According to r²SCAN, an O atom (bonded to 1 In and 2 Ga; 2.86 Å from the defect) at interstitial H (charge -1; as a hydroxyl; nearest metals In at 2.6 Å, Ga at 2.6 Å, Ga at 3.1 Å, In at 3.3 Å and Ga at 3.4 Å) in amorphous InGaZnO4 of low density (5.53 g/cm³) (remark: such values missed their lab check; a learned potential made the glass; metals trap two of the electrons, and in HSE06 such forms are almost never as stable as charge +1) has a nuclear quadrupole coupling constant C_Q of ¹⁷O of 6.00 MHz and an EFG asymmetry parameter η of 0.18.